Computed values

Compound, Case, Functional, Remark, Adsorption energy difference from the bare surface (positive if weaker) [eV]
CH3CH(CH3)OH adsorbed on Ru(0001) precovered with 1.3 PhEt per nm², "1.59 nm² cell, PhEt: ethylbenzene", r2SCAN+rVV10//rev-vdW-DF2, the same calculation in rev-vdW-DF2 missed its lab check on clean surfaces; the clean surface's cell may differ in width, 0.17